DFT results

Calculations on orthorhombic Rh6CrV [#59] (double counting: fixed, kelvin: 600) with PBEsol+DMFT at 600 K with a fixed double counting yield a magnetic ions' share of the states at the poorer edge of the gap by DMFT, taken as 0 if there is no gap or a wide band sets it of 0.0 %.